DFT results

At the r2SCAN meta-GGA level, ZrZnSb2O8 (P2, monoclinic) shows a binding energy of a hydrogen-like donor of 24.06 meV, an orbital radius of a hydrogen-like donor of 18.0 Å and a static permittivity that screens a point charge of 16.5.
According to r2SCAN meta-GGA, NiTmGe3 (Cmmm, orthorhombic) has a density of 8.48 g/cm³, an energy above competing phases of -4 meV/atom and a states at Fermi level of 0.24 per eV per atom.
According to HSE06 hybrid DFT, Sr3BN3 (P63/m, hexagonal) has a calculated least direct gap of 1.52 eV.
According to VASP (PBE), a 1.6 µm layer of doped (1 × 10¹⁵/cm³) AlGaAs2 has a breakdown voltage of 49.6 V, a log10 of the tunnelling current at breakdown of -10.1 A/cm² and an electrons' ionisation threshold of 2.54 eV.
At the r2SCAN meta-GGA level, a (0001) slab of WB2P4 (P63mc, hexagonal) shows a surface energy of 1.67 J/m2.
According to the study of a defect (r²SCAN+rVV10, against HSE06's band edges), the point defect H_i in Zn2MgS3 (Cmc21, orthorhombic) has a defect's formation energy in mid-gap, under the growth that favours it of 2.13 eV.
At the r2SCAN meta-GGA level, NaSiCN3 (Pbca, orthorhombic) shows a formation energy of -0.72 eV/atom.
According to r2SCAN meta-GGA, Ni2Sr (Fd-3m, cubic) has a magnetic moment of 0.08 μB/atom.
According to our DFT code (r²SCAN), ZnTe grown at 720 °C (anion share 1) with Cu at a doping level of 10^18.02 cm⁻³ has a log10 of the holes per cm³ of 18.80, an acceptor level of 0.0873 eV, a log10 of the compensating charge per cm³ of 12.36 and a supersaturation of -0.853 eV.
At the r2SCAN meta-GGA level, a (2 1 1) slab of HgAu2Zr (Fm-3m, cubic) shows a work function of 4.31 eV.
According to PET-MAD corrected by r²SCAN, by classical dynamics, Pb2LaF7 (Cm) (element: F, temperature: 800, vacancies: 0) (remark: from simulated cells that differ widely) has a log10 of F's tracer diffusion coefficient (or its upper limit) at 800 K in the perfect crystal, in dynamics under a potential corrected by DFT of -5.90 cm²/s and a log ionic conductivity of F (or its upper limit) at 800 K in the perfect crystal of -0.76 log₁₀ of S/cm.
According to HSE06, with the vacuum from r²SCAN+rVV10, the (10-10) surface of 2H-AgCoO2 (P63/mmc) has an ionisation energy by HSE06 of 6.45 eV and an electron affinity by HSE06 of 3.69 eV.
According to our DFT code (rVV10), Zn-based ZIF with Cl at ring position 2 and F at ring positions 4 and 5 has a static permittivity of 2.15, a density of 1.38 g/cm³ and a largest sphere that fits of 10.2 Å.
According to r²SCAN+rVV10, Ba3BiBO3 (P-421m) has a calculated band gap of 1.44 eV.
At the rev-vdW-DF2 level, HgCa2Br6 (C2/m, monoclinic) shows a magnetic moment of 0.00 μB/atom.
At the r²SCAN+rVV10, for its lowest face level, Sc4C2PI (R-3m, rhombohedral) shows a work function of 4.15 eV.
At the RPBE level, the (10-12) surface of ScPt2Sn (P63/mmc) shows an adsorption energy of C by RPBE of 2.77 eV, an adsorption energy of CH3 by RPBE of 0.72 eV and an adsorption energy of C less that of CH3 by RPBE of 2.04 eV.
At the r2SCAN meta-GGA level, the point defect H_i in Pt2SmB2C (P4/mmm, tetragonal) (remark: 4f moments left out) shows a binding energy of one added H atom of -0.48 eV, a volume that one added H atom takes up of 2.8 Å³ and a change of the cell's net moment with one H atom added of 0.00 μB.
At the r2SCAN meta-GGA level, PuAl4 (Imma) shows a density of 6.22 g/cm³, an energy above competing phases of -8 meV/atom, a cohesive energy of 3.84 eV/atom and a states at Fermi level of 0.67 per eV per atom. In the lab, it shows a density of 6.02 g/cm³ (UAl4 type, X-ray).
At the DFT (PBE) level, the (221) surface of VIr3 (Pm-3m) shows a surface energy of 2.82 J/m2.
According to r²SCAN+rVV10, cubic MgPb2TeO6 has an electron effective mass of 0.50 m_e.
According to HSE06 hybrid DFT, Ta2PbO6 (Amm2, orthorhombic) has a calculated band gap of 3.56 eV.
According to r2SCAN meta-GGA, palmierite-type V2Sr3O8 has an electronic permittivity by r2SCAN of 3.59.
At the PBEsol ΔSCF level, Ca2P2F13Cl (P-1, triclinic) shows a Stokes shift of Ce³⁺ of 0.14 eV.